First-principles data

Compound; Space group; Theory; Mean density of states in a window of roughly ±0.2 eV centred on E_F [states/eV per atom]; Average Fermi velocity [10⁵ m/s]
ZrNbC2; R3m; hybrid DFT (HSE06); 0.416; 3.776